- monoclinic MnCuSrTe₃(010) (P2₁/m, monoclinic), 8.3-Å-thick slab: r²SCAN average nearest-neighbor distance ⟨dNN⟩ 2.700 angstrom, extent of the slab's atomic coordinates along the surface normal 7.413 angstrom, smallest interatomic separation 2.520 angstrom
- wurtzite-derived BeSiN₂, substitutional germanium on the beryllium site, 1/8 substitution: HSE06 cell parameter a 5.033 angstrom, cell parameter along the b axis 5.752 angstrom, c-axis lattice parameter 4.746 angstrom, average of the 4 shortest interatomic distances from the doping site 2.013 angstrom, relative change in volume per atom 3.693 %
- trigonal Mo₃TaS₇Se (P3m1, trigonal), substitutional bromine on the sulfur site (site 3 of 7), 1/28 substitution: MACE-MPA-0 (machine-learned potential) (remark: doubtful: it includes the strain energy of another functional's geometry) substitution energy 0.31 eV
- rhombohedral Ge₆SnSe₈ (R-3, rhombohedral), ultrathin sheet, 1 layer thick: HSE06 computed minimum direct band gap 1.525 eV
- tetragonal RuCeAsO(100) (P4/nmm, tetragonal), 8.1-Å-thick slab: GGA-PBEsol mean density of states in a window of roughly ±0.2 eV centred on EF 1.661 states/eV per atom, spin polarization near the Fermi level 63.10 %, maximum site-projected spin moment 0.464 Bohr magnetons
- monoclinic NbKO₃ (Pm, monoclinic), substitutional rhodium on the niobium site, 1/6 substitution: GGA-PBEsol substitution energy 8.44 eV
- Y2PdCuAl4 (Amm2): GGA-PBEsol mean density of states in a window of roughly ±0.2 eV centred on EF 0.303 states/eV per atom, isotropic shear modulus μ (Hill approximation) 59.69 GPa, Young's modulus (Voigt–Reuss–Hill average) 148.8 GPa, Hill-averaged Poisson ratio 0.246, speed of sound (longitudinal, polycrystalline) 5.829 km/s, vt (polycrystal) 3.381 km/s
- orthorhombic Sc₃Se₂ (Pnma, orthorhombic), substitutional tungsten on the scandium site (site 2 of 3), 1/24 substitution: GGA-PBEsol mean density of states in a window of roughly ±0.4 eV centred on EF 0.640 states/eV per atom
- tetragonal MoNb₄Ge₃(101) (I4/mcm, tetragonal), 9.0-Å-thick slab: r²SCAN mean density of states in a window of roughly ±0.2 eV centred on EF 0.482 states/eV per atom
- orthorhombic Y₂SeSTe (Imm2, orthorhombic): PET-OMAD-S (machine-learned potential) B0 44 GPa
- Ag3Al7 (C2/m): PET-OMAD-S (machine-learned potential) lowest zone-centre optic mode frequency (negative when imaginary) 38.58 cm⁻¹
- CoPtAl2 (P21): PBEsol+SOC magnetic moment 0.16 μB/atom
- orthorhombic MgO (Ibam, orthorhombic), substitutional sulfur on the oxygen site (site 1 of 3), 1/24 substitution: HSE06 computed width of the largest electronic gap close to EF 4.339 eV, computed E_gap (HOMO-LUMO) 4.339 eV [expt.: undoped MgO (Fm-3m): band gap 7.6 eV]
- orthorhombic SnWS₄ (Pmmn, orthorhombic), ultrathin sheet, 3-layer-thick film: vdW-DF3-opt1 E_vac − EF 6.09 eV
- cubic InZnLaCa(110) (F-43m, cubic), 5.3-Å-thick slab: GGA-PBEsol E_vac − EF 3.06 eV
- cubic MnNb (Pm-3m, cubic): GGA-PBEsol mean density of states in a window of roughly ±0.4 eV centred on EF 0.498 states/eV per atom
- hexagonal Zn₃Mg₆Sr₂(10-10) (P-62m, hexagonal), 14.7-Å-thick slab: GGA-PBEsol surface energy 0.70 J m-2
- triclinic Mo₃TiSe₃Te₅ (P1, triclinic): HSE06 mean density of states in a window of roughly ±0.4 eV centred on EF 0.301 states/eV per atom
- tetragonal PdZr₂Ge₂ (P4/mbm, tetragonal), neutral vacancy on the germanium sublattice, supercell of 30 atoms: PBEsol+DMFT largest paramagnetic-state d-shell local moment at long times 0.013 Bohr magnetons, largest instantaneous d-electron local moment 0.791 Bohr magnetons
- monoclinic Mg₂Ra₃Sb₄ (C2/m, monoclinic), substitutional bismuth on the antimony site (3-fold site), 1/16 substitution: HSE06 substitution energy 0.33 eV
- tetragonal Sn₂Pt₉Hf (P4/mmm, tetragonal), neutral vacancy on the platinum sublattice (site 2 of 4), 24-atom supercell, elemental reference states: r²SCAN energy of formation 0.54 eV
- triclinic Ga₆InP₃As₄ (P1, triclinic), neutral vacancy on the gallium sublattice (site 3 of 6), 28-atom supercell, elemental reference states: GGA-PBEsol energy of formation 3.34 eV
- hexagonal MoTa₂N₃(11-20) (P-6m2, hexagonal), 4.4-Å-thick slab: HISS computed band gap Eg 0.00 eV
- cubic RuMoNb₂ (Fm-3m, cubic), substitutional iron on the molybdenum site, 1/8 substitution: r2SCAN+rVV10 mean density of states in a window of roughly ±0.4 eV centred on EF 0.478 states/eV per atom, spin polarization near the Fermi level 3.68 %, total magnetic moment per cell 1.996 Bohr magnetons, maximum site-projected spin moment 2.355 Bohr magnetons